{"formula": "hexagonal Zr4GaSiC2", "sg": "P-6m2", "xc": "RPA@r2SCAN", "formation energy from the elements [eV per atom]": -0.84}
{"formula": "orthorhombic Ba2PtPdPb4", "sg": "Amm2", "xc": "GGA-PBEsol", "formation energy from the elements [eV per atom]": -0.57}
{"formula": "monoclinic AsAl3N3Sb", "sg": "Cm", "xc": "r²SCAN", "formation energy from the elements [eV per atom]": -0.76}
{"formula": "Ir2NiCu5", "sg": "C2/m", "xc": "GGA-PBEsol", "formation energy from the elements [eV per atom]": 0.15}
{"formula": "monoclinic C2HgN2Se2", "sg": "P2_1/c", "xc": "PET-OMat-S (machine-learned potential)", "remark": "doubtful: it includes the strain energy of another functional's geometry", "formation energy from the elements [eV per atom]": 0.34}
{"formula": "rhombohedral In4Ga3P5Sb2", "sg": "R3m", "xc": "r²SCAN", "formation energy from the elements [eV per atom]": -0.04}
{"formula": "cubic Rb2TaBr6", "sg": "Fm-3m", "xc": "SCAN", "remark": "doubtful: it includes the strain energy of another functional's geometry", "formation energy from the elements [eV per atom]": -1.58}
{"formula": "Fe3Cu", "sg": "Fm-3m", "xc": "MACE-MPA-0 (machine-learned potential)", "formation energy from the elements [eV per atom]": 0.17}
{"formula": "rhombohedral Ti3Co4Rh", "sg": "R-3m", "xc": "GGA-PBEsol", "formation energy from the elements [eV per atom]": -0.41}
{"formula": "In3GaSn4", "sg": "Cmmm", "xc": "GGA-PBEsol", "formation energy from the elements [eV per atom]": 0.01}
{"formula": "NbTi4N5", "sg": "I4/mmm", "xc": "rev-vdW-DF2", "remark": "doubtful: it includes the strain energy of another functional's geometry", "formation energy from the elements [eV per atom]": -1.82}
{"formula": "orthorhombic In2AgP", "sg": "Cmcm", "xc": "MS-PBEl", "formation energy from the elements [eV per atom]": 0.16}
{"formula": "orthorhombic MgHg3Se3Te", "sg": "Pmm2", "xc": "MACE-MPA-0 (machine-learned potential)", "formation energy from the elements [eV per atom]": -0.29}
{"formula": "orthorhombic CoGa2O6", "sg": "Pnnm", "case": "spins ferromagnetic", "xc": "GGA-PBEsol", "formation energy from the elements [eV per atom]": -1.23}
{"formula": "tetragonal Ba4Mg3Al", "sg": "P4/mmm", "xc": "rMS-RPBEl", "formation energy from the elements [eV per atom]": -0.03}
{"formula": "cubic Pd3Sn7", "sg": "Im-3m", "xc": "SevenNet-l3i5 (machine-learned potential)", "formation energy from the elements [eV per atom]": -0.34}
{"formula": "LaNb2Si2C", "sg": "P4/mmm", "xc": "MACE-MPA-0 (machine-learned potential)", "formation energy from the elements [eV per atom]": -0.68}
{"formula": "trigonal BaScIrO6", "sg": "P312", "xc": "r²SCAN", "formation energy from the elements [eV per atom]": -2.08}
{"formula": "monoclinic Cd3Sn2Se2Te3", "sg": "C2/m", "xc": "DFT-LDA", "formation energy from the elements [eV per atom]": -0.35}
{"formula": "trigonal RbCdInCl6", "sg": "P312", "xc": "GGA-PBEsol", "formation energy from the elements [eV per atom]": -1.37}
{"formula": "NpBi2", "sg": "Cmce", "xc": "r²SCAN", "formation energy from the elements [eV per atom]": -0.44}
{"formula": "SrVMnP2", "sg": "I-4m2", "xc": "RPA@PBEsol", "remark": "doubtful: it includes the strain energy of another functional's geometry", "formation energy from the elements [eV per atom]": -0.86}
{"formula": "tetragonal TaW6Co", "sg": "P4/mmm", "xc": "HSE", "formation energy from the elements [eV per atom]": 0.08}
{"formula": "HfZrB", "sg": "P21/m", "case": "P21/m order with 54% unlike pairs", "xc": "PET-OMAD-S (machine-learned potential)", "formation energy from the elements [eV per atom]": -0.53}
{"formula": "GeSn2Se2Te", "sg": "Fmm2", "xc": "OFR2", "formation energy from the elements [eV per atom]": -0.28}
{"formula": "orthorhombic Ta6V2Au", "sg": "Immm", "xc": "PET-OMAD-S (machine-learned potential)", "formation energy from the elements [eV per atom]": 0.00}
{"formula": "monoclinic MoVPt2S8", "sg": "P2", "xc": "rev-vdW-DF2", "formation energy from the elements [eV per atom]": -0.63}
{"formula": "trigonal Sn2S3Te", "sg": "P3m1", "xc": "r2SCAN+D3(BJ)", "formation energy from the elements [eV per atom]": -0.42}
{"formula": "trigonal ZrSn4S7Se3", "sg": "P3m1", "xc": "DFT-LDA", "remark": "doubtful: it includes the strain energy of another functional's geometry", "formation energy from the elements [eV per atom]": -0.67}
{"formula": "tetragonal Mn5Pt4Au", "sg": "P4/mmm", "xc": "PET-OMat-S (machine-learned potential)", "remark": "not the ground state", "formation energy from the elements [eV per atom]": -0.31}
{"formula": "tetragonal Co5Mo3", "sg": "P4/mmm", "xc": "r²SCAN", "formation energy from the elements [eV per atom]": 0.16}
{"formula": "Ni5CuGe2", "sg": "R-3m", "xc": "HSE", "remark": "doubtful: it includes the strain energy of another functional's geometry", "formation energy from the elements [eV per atom]": -0.21}